Computed values

Within DFT-r2SCAN, CaB8O11(OH)4 (space group P2_1, monoclinic) is found to have a ΔE(VB1–VB2) of 0.10 eV. CuMg3O4 (space group Pm-3m, cubic) was studied in DFT-r2SCAN, where its mean interband ε″ (800–2500 nm) equals 7.4. Np2Mo3Si4 (space group P21/c) was studied in DFT-r2SCAN, where its compression modulus equals 157 GPa. Within r2SCAN+U, BaFeSn2F8 (space group P-1) is found to have a compression modulus of 45 GPa.